DFT results

Ru(0001), with a quarter layer of O in hcp hollows (2×2), surface Ru atom (bonded to 9 Ru, and to F of the adsorbate; 1.2 Å below the adsorbate-free surface's top heavy atom) beside intact adsorbed CH2F2, coverage 0.99 per nm²; r²SCAN ΔSCF on r²SCAN+rVV10 geometries (remark: its lab check passed, but had no case like this); core-level Ru 3d5/2 binding energy (from the Fermi level, calibrated to one measured line): 279.60 eV; core-level Ru 3d5/2 binding-energy shift (relative to the substrate's own line): -0.40 eV; initial-state part of the Ru 3d5/2 shift (relative to the substrate's own line): -0.35 eV; final-state (screening) part of the Ru 3d5/2 shift (relative to the substrate's own line): -0.05 eV